Computed values

| compound | case | functional | remark | ICOHP averaged over the bonds from added F to its Al neighbours (2 bonded, one or more over 0.6 Å higher than the F) [eV] | mean ICOBI per F–Al bond for added F coordinated to 2 Al and lying more than 0.6 Å below at least one of them |
|---|---|---|---|---|---|
| AlN(0001) at θ(F) = 0.75 ML with respect to top-layer Al, with 4.0 × 10¹⁴ HF cm⁻² adsorbed | surface unit cell of 1.00 nm² | r2SCAN+rVV10 | a rebuilt layer, which a real surface needn't reach; from a provisional projection; the polar slab has an unscreened field | -5.19 | 0.38 |